DFT results

- Rb2PtAs2 in Cmcm: r2SCAN+rVV10 static dielectric constant 11.3
- ReO3-type CaZrF6: r2SCAN static dielectric constant 5.4
- K2Al2Sb2O7 in P-3m1: r2SCAN static dielectric constant 7.1
- Cs3V5O14 in P31m: r2SCAN static dielectric constant 17.1